DFT results

Calculations on a (100)-oriented surface of TiHfCSi in Pmn2₁ (film thickness 9.1 Å) with DFT (PBEsol) yield a density of states within about 0.2 eV of the Fermi level of 0.684 states/eV per atom.

Calculations on a (110)-cut slab of ZnGeAs₂ (thickness ≈ 8 Å, P substituted for the outermost As) with DFT (PBEsol) yield an electron affinity of 4.65 eV.

With DFT (PBEsol), we obtain for substitutional C on the N site in Ga₃NP₂ in P3m1 (substituted fraction x = 1/4) a substitution energy of 1.78 eV.

With WC, we obtain for a (001)-cut slab of LaTe (thickness ≈ 10 Å, Y substituted for the outermost La) a work function of 3.13 eV.